PW91 gives Hf2 O8 Si1 Sn1 (space group Pc) (superlattice, 2/2 stacking) an electron effective mass m* of 0.46 mₑ.